Simulation summary

Task: estimate the r²SCAN + transition-state theory result for H interstitial in amorphous In-Ga-Zn-O (In:Ga:Zn = 1:2:1) (average over samples) (remark: a learned potential made the glass; the activation energy is too high, to judge by measurements).
Answer: E_a(D) of the defect (q = +1, 100–400 °C) 1.31 eV

Q: What does HISS + transition-state theory with r²SCAN prefactors give for H interstitial in amorphous In-Ga-Zn-O (In:Ga:Zn = 3:1:1) (168-atom model no. 5) (remark: a learned potential made the glass; the activation energy is too high, to judge by measurements; the highest saddle's energy is only estimated)?
A: The E_a(D) of the defect (q = +1, 100–400 °C) is 1.32 eV and the log10 of the frequency factor D_0 for diffusion in cm²/s, charge +1, 100–400 °C is -0.8.

Task: estimate the HISS + transition-state theory with r²SCAN prefactors result for low-density amorphous InGaZnO4 (4.75 g/cm³) with an O vacancy (168-atom model no. 5) (remark: a learned potential made the glass; not checked against measurements; the highest saddle's energy is only estimated; corrected for the glass's own relaxation).
Answer: E_a(D) of the defect (q = +2, 100–400 °C) 1.57 eV and log10 of the frequency factor D_0 for diffusion in cm²/s, charge +2, 100–400 °C -1.3

Task: estimate the HSE06 + transition-state theory with r²SCAN prefactors result for H interstitial in amorphous In-Ga-Zn-O (In:Ga:Zn = 1:3:6) (154-atom model no. 5) (remark: a learned potential made the glass; the activation energy is too high, to judge by measurements).
Answer: E_a(D) of the defect (q = +1, 100–400 °C) 1.12 eV and log10 of the frequency factor D_0 for diffusion in cm²/s, charge +1, 100–400 °C -2.2

Q: What does DD-PBE0 + transition-state theory with r²SCAN prefactors give for interstitial hydrogen in amorphous gallium zinc oxide (Ga:Zn = 1:1) (162-atom model no. 1) (remark: a learned potential made the glass; the activation energy is too high, to judge by measurements)?
A: The E_a(D) of the defect (q = +1, 100–400 °C) is 1.39 eV and the log10 of the frequency factor D_0 for diffusion in cm²/s, charge +1, 100–400 °C is -0.3.

Q: What does HSE06 (relaxed in HSE06) + transition-state theory with r²SCAN prefactors give for amorphous In2O3 with an O vacancy (180-atom model no. 5) (remark: a learned potential made the glass; not checked against measurements)?
A: The E_a(D) of the defect (q = +2, 100–400 °C) is 1.14 eV and the log10 of the frequency factor D_0 for diffusion in cm²/s, charge +2, 100–400 °C is -1.6.

Q: What does HSE06 (relaxed in HSE06) + transition-state theory with r²SCAN prefactors give for missing oxygen atom in amorphous In-Ga-Zn oxide with In, Ga and Zn in the atomic ratio 5:1:6 (162-atom model no. 7) (remark: a learned potential made the glass; not checked against measurements; the highest saddle's energy is only estimated; corrected for the glass's own relaxation)?
A: The E_a(D) of the defect (q = +2, 100–400 °C) is 1.30 eV and the log10 of the frequency factor D_0 for diffusion in cm²/s, charge +2, 100–400 °C is -1.5.

Q: What does HISS + transition-state theory with r²SCAN prefactors give for an O vacancy in amorphous In-Zn oxide (In:Zn = 1:5) (150-atom sample no. 3) (remark: a learned potential made the glass; not checked against measurements; the highest saddle's energy is only estimated; corrected for the glass's own relaxation; a lower path may be missing)?
A: The E_a(D) of the defect (q = +2, 100–400 °C) is 1.50 eV and the log10 of the frequency factor D_0 for diffusion in cm²/s, charge +2, 100–400 °C is -0.7.

Task: estimate the HSE06 + transition-state theory with r²SCAN prefactors result for interstitial H in amorphous Ga2O3 (180-atom sample no. 2) (remark: a learned potential made the glass; the activation energy is too high, to judge by measurements).
Answer: E_a(D) of the defect (q = +1, 100–400 °C) 1.23 eV and log10 of the frequency factor D_0 for diffusion in cm²/s, charge +1, 100–400 °C -1.2

Task: estimate the HSE06 (relaxed in HSE06) + transition-state theory with r²SCAN prefactors result for interstitial hydrogen in amorphous indium zinc oxide (In:Zn = 2:1) (168-atom model no. 6) (remark: a learned potential made the glass; the activation energy is too high, to judge by measurements; the highest saddle's energy is only estimated).
Answer: E_a(D) of the defect (q = +1, 100–400 °C) 0.99 eV and log10 of the frequency factor D_0 for diffusion in cm²/s, charge +1, 100–400 °C -2.0

Task: estimate the HSE06 + transition-state theory with r²SCAN prefactors result for H interstitial in amorphous In-Ga-Zn-O (In:Ga:Zn = 3:2:1) (174-atom model no. 5) (remark: a learned potential made the glass; the activation energy is too high, to judge by measurements).
Answer: E_a(D) of the defect (q = +1, 100–400 °C) 0.93 eV and log10 of the frequency factor D_0 for diffusion in cm²/s, charge +1, 100–400 °C -2.2

Task: estimate the HISS + transition-state theory with r²SCAN prefactors result for interstitial hydrogen in amorphous gallium zinc oxide (Ga:Zn = 1:5) (average over samples) (remark: a learned potential made the glass; the activation energy is too high, to judge by measurements).
Answer: E_a(D) of the defect (q = +1, 100–400 °C) 1.34 eV

Task: estimate the HSE06 + transition-state theory with r²SCAN prefactors result for missing oxygen atom in amorphous In-Ga-Zn oxide with In, Ga and Zn in the atomic ratio 1:1:2 (average over samples) (remark: a learned potential made the glass; not checked against measurements).
Answer: E_a(D) of the defect (q = +2, 100–400 °C) 1.22 eV

Task: estimate the HSE06 (relaxed in HSE06) + transition-state theory with r²SCAN prefactors result for H interstitial in amorphous In-Ga-Zn-O (In:Ga:Zn = 2:3:1) (174-atom model no. 3) (remark: a learned potential made the glass; the activation energy is too high, to judge by measurements).
Answer: E_a(D) of the defect (q = +1, 100–400 °C) 1.12 eV and log10 of the frequency factor D_0 for diffusion in cm²/s, charge +1, 100–400 °C -1.9

Task: estimate the HISS + transition-state theory with r²SCAN prefactors result for interstitial hydrogen in amorphous indium zinc oxide (In:Zn = 1:2) (156-atom model no. 1) (remark: a learned potential made the glass; the activation energy is too high, to judge by measurements).
Answer: E_a(D) of the defect (q = +1, 100–400 °C) 1.19 eV and log10 of the frequency factor D_0 for diffusion in cm²/s, charge +1, 100–400 °C -1.2

Q: What does HSE06 (relaxed in HSE06) + transition-state theory with r²SCAN prefactors give for O vacancy in amorphous In–Ga–O with a cation ratio In:Ga of 2:1 (180-atom model no. 5) (remark: a learned potential made the glass; not checked against measurements; corrected for the glass's own relaxation)?
A: The E_a(D) of the defect (q = +2, 100–400 °C) is 1.05 eV and the log10 of the frequency factor D_0 for diffusion in cm²/s, charge +2, 100–400 °C is -2.2.

Q: What does DD-PBE0 + transition-state theory with r²SCAN prefactors give for H interstitial in amorphous In-Ga-Zn-O (In:Ga:Zn = 4:2:3) (168-atom model no. 2) (remark: a learned potential made the glass; the activation energy is too high, to judge by measurements)?
A: The E_a(D) of the defect (q = +1, 100–400 °C) is 1.50 eV and the log10 of the frequency factor D_0 for diffusion in cm²/s, charge +1, 100–400 °C is -0.7.

Q: What does DD-PBE0 + transition-state theory with r²SCAN prefactors give for an O vacancy in amorphous In-Ga-Zn oxide (In:Ga:Zn = 1:1:4) (156-atom sample no. 5) (remark: a learned potential made the glass; not checked against measurements; the highest saddle's energy is only estimated; corrected for the glass's own relaxation)?
A: The E_a(D) of the defect (q = +2, 100–400 °C) is 1.39 eV and the log10 of the frequency factor D_0 for diffusion in cm²/s, charge +2, 100–400 °C is -1.5.

Q: What does HSE06 + transition-state theory with r²SCAN prefactors give for interstitial H in amorphous In-Ga oxide (In:Ga = 1:5) (180-atom sample no. 2) (remark: a learned potential made the glass; the activation energy is too high, to judge by measurements)?
A: The E_a(D) of the defect (q = +1, 100–400 °C) is 1.24 eV and the log10 of the frequency factor D_0 for diffusion in cm²/s, charge +1, 100–400 °C is -2.5.

Task: estimate the HISS + transition-state theory with r²SCAN prefactors result for interstitial hydrogen in amorphous gallium zinc oxide (Ga:Zn = 2:1) (168-atom model no. 3) (remark: a learned potential made the glass; the activation energy is too high, to judge by measurements).
Answer: E_a(D) of the defect (q = +1, 100–400 °C) 1.46 eV and log10 of the frequency factor D_0 for diffusion in cm²/s, charge +1, 100–400 °C -1.4

Q: What does r²SCAN + transition-state theory give for interstitial hydrogen in amorphous gallium zinc oxide (Ga:Zn = 5:1) (174-atom model no. 8) (remark: a learned potential made the glass; the activation energy is too high, to judge by measurements)?
A: The E_a(D) of the defect (q = +1, 100–400 °C) is 1.22 eV and the log10 of the frequency factor D_0 for diffusion in cm²/s, charge +1, 100–400 °C is -0.9.

Q: What does HSE06 + transition-state theory with r²SCAN prefactors give for interstitial H in amorphous In-Ga-Zn oxide (In:Ga:Zn = 2:1:3) (162-atom sample no. 4) (remark: a learned potential made the glass; the activation energy is too high, to judge by measurements; the highest saddle's energy is only estimated)?
A: The E_a(D) of the defect (q = +1, 100–400 °C) is 1.22 eV and the log10 of the frequency factor D_0 for diffusion in cm²/s, charge +1, 100–400 °C is -1.3.

Q: What does DD-PBE0 + transition-state theory with r²SCAN prefactors give for interstitial hydrogen in amorphous indium zinc oxide (In:Zn = 5:1) (174-atom model no. 6) (remark: a learned potential made the glass; the activation energy is too high, to judge by measurements)?
A: The E_a(D) of the defect (q = +1, 100–400 °C) is 1.28 eV and the log10 of the frequency factor D_0 for diffusion in cm²/s, charge +1, 100–400 °C is -1.1.

Q: What does DD-PBE0 + transition-state theory with r²SCAN prefactors give for an O vacancy in amorphous In-Ga-Zn oxide (In:Ga:Zn = 2:1:2) (161-atom sample no. 6) (remark: a learned potential made the glass; not checked against measurements; the highest saddle's energy is only estimated; corrected for the glass's own relaxation)?
A: The E_a(D) of the defect (q = +2, 100–400 °C) is 1.63 eV and the log10 of the frequency factor D_0 for diffusion in cm²/s, charge +2, 100–400 °C is -2.0.